Within GGA-PBE, orthorhombic InGa$_2$P$_3$ [Cmc2$_1$] is found to have a mixing enthalpy with respect to P63mc GaP and P63mc InP of 7.272 meV atom⁻¹.